Calculations on N-for-S substitution in a freestanding 1T-phase ZrS$_2$ monolayer with r²SCAN+rVV10 + SOC (remark: such values missed their lab check) yield a (+2/+1) charge transition level above the VBM of -0.35 eV, a (+2/+1) charge transition level below the CBM of 1.84 eV, a vacuum-referenced (+2/+1) charge transition level of -7.10 eV, a (+1/-1) charge transition level above the VBM of -0.07 eV, a (+1/-1) charge transition level below the CBM of 1.56 eV and a vacuum-referenced (+1/-1) charge transition level of -6.82 eV.

Calculations on P63mc ZnO containing 1.2×10²¹ cm⁻³ of La_Zn substitutional defects (2.78% of Zn sites) (neutral dopants arranged periodically, fixed undoped r2SCAN cell, without spin-orbit interaction) with HSE06 on r²SCAN geometries (remark: not checked against measurements) yield a doped-to-undoped band velocity ratio at the Fermi surface, corrected for supercell band folding of 1.02, an unfolded spectral weight at the Fermi wave vector k$_F$ of 94 %, a fraction of the band's weight on lanthanum at the Fermi surface of 1.2 % and a projected weight of the undoped band on the atom to be replaced, at the Fermi surface of 1.3 %.